formula, case, method, remark, electron barrier (interface that the polarization points away from) [eV], electron barrier (interface that the polarization points toward) [eV], hole barrier (interface that the polarization points away from) [eV], hole barrier (interface that the polarization points toward) [eV]
short-circuited TiN(111)/Hf₀.₅Zr₀.₅O₂(001)/TiN(111) capacitor with a polar Pca2_1 film and N-terminated electrodes, "8 cation planes thick, ordered alloy, rock-salt TiN strained to fit the film, abrupt single-domain model, polarization counted from cubic fluorite, with 1 O added for each outermost cation at its top interface, polarized away from the top interface", RPBE on r2SCAN+rVV10 geometries, the same calculation in HSE06 missed its lab check; an electrode reconstructed; sensitive to spin, 3.45, 4.01, 0.73, 0.16
a shorted capacitor of polar (Pca21) Hf0.5Zr0.5O2 (111) between Ru(0001) electrodes, "6 cation planes thick, ordered alloy, hcp Ru strained to fit the film, abrupt single-domain model, polarization counted from cubic fluorite, with Mo in place of the metal of the electrode's first plane at its top interface, polarized away from the top interface", LDA on r2SCAN+rVV10 geometries, the same calculation in HSE06 missed its lab check, 0.93, 1.71, 3.05, 2.27
CoSi₂(001)/Pca2_1-Hf₀.₅Zr₀.₅O₂(001)/CoSi₂(001) junction in short circuit with Si termination of both electrodes, "8 cation planes thick, ordered alloy, fluorite-type CoSi2 strained to fit the film, abrupt single-domain model, polarization counted from cubic fluorite, with 1/2 O removed for each outermost cation at its top interface, polarized away from the top interface", PBEsol on r2SCAN+rVV10 geometries, the same calculation in HSE06 missed its lab check; the electrode is strained by up to 5.1%, 1.50, 1.37, 2.53, 2.66
wurtzite Al₀.₆₇Sc₀.₃₃N(0001) film sandwiched between two Mo(110) electrodes under short-circuit boundary conditions, "8 cation planes thick, ordered alloy with zigzag chains of the rarer cation, bcc Mo strained to fit the film, abrupt single-domain model, with Al in place of all the outermost cations at its top interface, polarized away from the top interface", LDA on r2SCAN+rVV10 geometries, the same calculation in HSE06 missed its lab check, 0.69, 1.14, 2.16, 1.71